r2SCAN on r2SCAN+rVV10 geometries run on amorphous hydrogenated silicon-rich nitride (SiN:H) with 13 atomic percent hydrogen (simulation cell Si52N56H16), reaction Si-Si + H2 → Si-H + H-Si of one molecule with one Si-Si bond, minimum over the sampled bonds of this type (remark: the same calculation in r2SCAN+rVV10 missed its lab check on reaction energies; the glass is a bond-switching model) finished: reaction energy relative to the gas-phase molecule and the pristine glass (negative = exothermic) = -0.47 eV
LAK ΔSCF on r2SCAN geometries run on amorphous In-Ga-Zn oxide (In:Ga:Zn = 1:4:1), O atom (neighbours Ga at 1.82 Å (which has 4 O), In at 2.17 Å (6 O), Ga at 2.24 Å (5 O); 3.92 Å from the defect) at an O vacancy (charge +2; the missing O was bonded to 2 Ga and 1 Zn; nearest metals Ga at 2.2 Å, Zn at 2.5 Å, Ga at 2.9 Å, Ga at 3.0 Å and Ga at 3.2 Å) (remark: not checked against measurements; a learned potential made the glass; includes a lasting rearrangement of the glass; without the cell's charged background, about 0.2 eV higher per unit of positive charge) finished: O 1s core-level shift (CLS) from the mean O binding energy in the pristine film = -0.54 eV
PBEsol on r2SCAN+rVV10 geometries run on ferroelectric o-phase (Pca21) Hf0.5Zr0.5O2 (001) layer between two grounded Ti-terminated TiN (111) contacts, film of 8 cation layers, ordered alloy, rock-salt TiN strained to the film lattice, abrupt monodomain model, polarization zero in cubic fluorite, O deficit of 1/6 per outermost cation at the top interface, polarization pointing toward the top interface (remark: not checked against measurements; a band edge is near the Fermi level in r2SCAN+rVV10, so carriers may spill into the film; electrons in the film probably pin an interface's barrier; the reference film became distorted at an interface) finished: ΔΦBn (top interface, vs. stoichiometric interface) = -0.03 eV
HSE06 run on baddeleyite-type HfO2, Ta–Sn defect pair (Ta_Hf–Sn_Hf), charge 0, spin 1/2, about C1 symmetry, nucleus: O with 2 Hf at 2.02 to 2.10 Å and 1 Sn at 2.08 Å, 2.08 Å from the atom with the most spin (remark: this charge is never the stable one) finished: l = 1 component of the spin population in the atom's PAW sphere = 0.046 electrons
PBE0-D3(BJ)/SMD//B3LYP-D4 with no outer waters run on aqueous conversion of [TaO(C3H2O4)(OH)3]²⁻ (distorted octahedral, singlet, ligand bound by 2 carboxyl O) to [TaO(C3H2O4)(OH)3(H2O)]²⁻ (octahedral, singlet, ligand bound by 1 carboxyl O), balanced by liquid water; ligand, in any protonation state: malonate (remark: not checked against measurements) finished: ΔG°(25 °C) = 26.0 kJ mol⁻¹
r2SCAN+rVV10//rev-vdW-DF2 run on the reaction CH2OH* → CHOH* + H* on Al/Cu-terminated η2-CuAl(001) (axes b < c < a) (remark: the same calculation in rev-vdW-DF2 missed its lab check) finished: transition-state energy relative to the adsorbed reactant = 1.91 eV
r2SCAN run on amorphous Ga-Zn oxide (Ga:Zn = 1:2), O atom (bonded to 2 Ga and 1 Zn; 2.75 Å from the defect) at an O vacancy holding one H (charge -1; as H on metal; the missing O was bonded to 2 Ga and 1 Zn; nearest metals Zn at 1.8 Å, Ga at 1.9 Å, Ga at 2.1 Å, Zn at 2.7 Å and Ga at 3.4 Å) (remark: such values missed their lab check; a learned potential made the glass; metals trap two of the electrons, and in HSE06 such forms are almost never as stable as charge +1) finished: electric quadrupole coupling constant C_Q of the O-17 nucleus = 4.64 MHz, electric field gradient asymmetry parameter = 0.84
rev-vdW-DF2 run on net deposition reaction 5Ti(C6H6)2(g) + 12SiHCl3(g) = Ti5Si3(s) + 10C6H6(g) + 9SiCl4(g) + 6H2(g) (remark: this method missed its lab check, putting depositions too far uphill) finished: electronic reaction energy ΔEr = -5.61 eV, reaction free energy ΔG(T = 200 °C, pi = 1 bar for each gas) = -9.68 eV, reaction free energy ΔG(T = 300 °C, pi = 1 bar for each gas) = -10.49 eV, reaction free energy ΔG(T = 400 °C, pi = 1 bar for each gas) = -11.30 eV